r2SCAN+rVV10 predicts that a free-standing (110) film of 2 cation layers cut from tetragonal (P42/nmc) HfO2 (indexed on a 3.6 × 3.6 × 5.2 Å cell, with 2 H2O taken up on each face per 26 Å² cell) (remark: not checked against measurements) has a ⟨d_bond⟩ in cation layer 1 from the surface (both faces averaged) of 2.159 Å.
r2SCAN+rVV10 gives a freestanding (101)-oriented tetragonal Hf0.5Zr0.5O2 (P42/nmc) thin film with a thickness of 5 cation layers (indices based on a 3.6 × 3.6 × 5.2 Å unit cell, layered Hf/Zr ordering, 3 adsorbed HCl per face, 45 Å² surface cell) (remark: not checked against measurements; it may have no barrier to the lower form; sensitive to the arrangement of H; only metastable) a bond length averaged over cation layer 1 counting inward from the surface with the higher vacuum level E_vac of 2.168 Å, a bond length averaged over cation layer 2 counting inward from the surface with the higher vacuum level E_vac of 2.119 Å, a bond length averaged over cation layer 3 counting inward from the surface with the higher vacuum level E_vac of 2.136 Å, a bond length averaged over cation layer 4 counting inward from the surface with the higher vacuum level E_vac of 2.131 Å and a bond length averaged over cation layer 5 counting inward from the surface with the higher vacuum level E_vac of 2.156 Å.
r2SCAN+rVV10 predicts that a free-standing (111) film of 2 cation layers cut from polar orthorhombic (Pca21) ZrO2 (polar axis c, with 4 H2O taken up on each face per 46 Å² cell) (remark: not checked against measurements) has an average nearest-neighbour bond length in cation plane 1 starting from the polarisation's positive face of 2.131 Å and an average nearest-neighbour bond length in cation plane 2 starting from the polarisation's positive face of 2.139 Å.